First-principles data

When an isolated slab with 6 metal-atom layers built from bulk P42/nmc ZrO2 in the (101) orientation (indexed on a 3.6 × 3.6 × 5.2 Å cell, clean surfaces, 1 Ti substituting for Zr per 45 Å² cell, dopants in the subsurface cation layer) is calculated with r²SCAN+rVV10 (remark: not checked against measurements), the mean change on doping in the bond vectors of cation layer 1 (counted from the face near the dopants) is 0.22 Å, the mean change on doping in the bond vectors of cation layer 2 (counted from the face near the dopants) is 0.17 Å, the mean change on doping in the bond vectors of cation layer 3 (counted from the face near the dopants) is 0.08 Å, the mean change on doping in the bond vectors of cation layer 4 (counted from the face near the dopants) is 0.02 Å, the mean change on doping in the bond vectors of cation layer 5 (counted from the face near the dopants) is 0.01 Å and the mean change on doping in the bond vectors of cation layer 6 (counted from the face near the dopants) is 0.01 Å.